Crystal & Space group & Case & Method & Result & measured \\
\hline
C46H26Br6N8O12 & P-1 & at 3 GPa & rVV10 & a 9.804 Å; cell parameter along the b axis 9.269 Å; c-axis lattice parameter 11.79 Å; D_calc 2.327 g/cm³; mean nearest-neighbor separation 1.222 Å; minimum first-shell distance around C 1.080 Å & - \\
Pd3Co2In2 & C2/m & under biaxial strain of +1.5% in the (100) plane & GGA-PBEsol & a 8.329 Å; cell parameter along the b axis 4.137 Å; c-axis lattice parameter 6.202 Å; D_calc 10.54 g/cm³; mean nearest-neighbor separation 2.549 Å; minimum first-shell distance around Pd 2.686 Å & - \\
ordered Cd0.25Zn0.75Se & P-4m2 & - & GGA-PBEsol & a 4.053 Å; c-axis lattice parameter 11.57 Å; D_calc 5.454 g/cm³; mean nearest-neighbor separation 2.470 Å & - \\
CdI2-type SiS2 & P-3m1 & - & HSE06+D3 & a 3.257 Å; c-axis lattice parameter 5.957 Å; D_calc 2.797 g/cm³; mean nearest-neighbor separation 2.288 Å; minimum first-shell distance around S 2.288 Å; longest S bond length in the first coordination shell 2.288 Å & SiS2 (orthorhombic, Ibam): density 2.02 g/cm³ \\
CrN & P63/mmc & - & r²SCAN & a 2.687 Å; c-axis lattice parameter 10.27 Å; D_calc 6.827 g/cm³; mean nearest-neighbor separation 2.009 Å; minimum first-shell distance around Cr 2.005 Å; longest Cr bond length in the first coordination shell 2.022 Å & CrN (fcc, Fm-3m): density 6.14 g/cm³ \\
Zr2WTi2C5 & R-3m & at 12 GPa & r²SCAN & a 3.128 Å; c-axis lattice parameter 76.71 Å; D_calc 8.001 g/cm³; mean nearest-neighbor separation 2.189 Å; minimum first-shell distance around W 2.167 Å; longest W bond length in the first coordination shell 2.175 Å & - \\
NaBiSn2O6 & Cmm2 & - & GGA-PBEsol & a 8.081 Å; cell parameter along the b axis 8.118 Å; c-axis lattice parameter 4.080 Å; D_calc 7.016 g/cm³; mean nearest-neighbor separation 2.086 Å & - \\
Ta2Cr2AlC3 & P63/mmc & under biaxial strain of -0.5% in the (0001) plane & GGA-PBEsol & a 3.009 Å; c-axis lattice parameter 22.76 Å; D_calc 9.841 g/cm³; mean nearest-neighbor separation 2.142 Å; minimum first-shell distance around C 1.956 Å; longest C bond length in the first coordination shell 2.206 Å & - \\
ilmenite-type NiTiO3 & - & - & r²SCAN & a 5.030 Å; c-axis lattice parameter 13.73 Å; D_calc 5.119 g/cm³; mean nearest-neighbor separation 1.906 Å; minimum first-shell distance around O 1.874 Å; longest O bond length in the first coordination shell 2.098 Å & a = 5.031, c = 13.788 Å (ilmenite, 298 K), density 5 g/cm³ (hexagonal, 298 K) \\
Cr2ZrTi2CN4 & Imm2 & - & r²SCAN & a 3.056 Å; cell parameter along the b axis 4.319 Å; c-axis lattice parameter 15.17 Å; D_calc 5.954 g/cm³; mean nearest-neighbor separation 2.114 Å & - \\
LiAgCu4Ga2S8 & Amm2 & - & r²SCAN & a 7.636 Å; cell parameter along the b axis 7.657 Å; c-axis lattice parameter 10.33 Å; D_calc 4.204 g/cm³; mean nearest-neighbor separation 2.282 Å; minimum first-shell distance around Ga 2.262 Å & - \\
Ta11Cr & Cmmm & at 12 GPa & r²SCAN & a 4.546 Å; cell parameter along the b axis 13.63 Å; c-axis lattice parameter 6.456 Å; D_calc 16.96 g/cm³; mean nearest-neighbor separation 2.742 Å; minimum first-shell distance around Cr 2.701 Å & - \\
K2NbCl2Br4 & C2/m & - & r²SCAN & a 12.27 Å; cell parameter along the b axis 7.434 Å; c-axis lattice parameter 7.546 Å; D_calc 3.424 g/cm³; mean nearest-neighbor separation 2.667 Å; β (conventional cell) 127.7 ° & - \\
TaPd & P4/nmm & - & r²SCAN & a 3.288 Å; c-axis lattice parameter 6.064 Å; D_calc 14.56 g/cm³; mean nearest-neighbor separation 2.694 Å & - \\
C8H26Al2N4 & P-1 & - & r2SCAN+rVV10 & a 6.067 Å; cell parameter along the b axis 6.776 Å; c-axis lattice parameter 8.488 Å; D_calc 1.184 g/cm³; mean nearest-neighbor separation 1.181 Å & - \\
NpSO5 & - & 2D sheet & GGA-PBEsol & a 4.272 Å; cell parameter along the b axis 9.364 Å; mean nearest-neighbor separation 1.637 Å; vertical distance between the top and bottom atoms 3.257 Å; minimum first-shell distance around O 1.550 Å; longest O bond length in the first coordination shell 1.750 Å & - \\